According to DFT-r2SCAN, monoclinic ordered In₀.₂₅Ga₀.₇₅P (Pm) (at 6 GPa) has a lowest optical phonon at the zone centre (negative if imaginary) of 52.93 cm⁻¹.